{"compound": "single-layer SnS-type Si₂SeTe with upper Si/Se and lower Si/Te atoms", "system": "search in a 2×2 supercell, lowest structure kept, polar-phase lattice, SG P1", "method": "r²SCAN+rVV10", "remark": "not checked against measurements; only roughly relaxed, and may have returned to the polar or another known form", "magnitude of the electrostatic potential step across it [V]": 0.17, "thickness between its outer atomic planes [Å]": 2.71}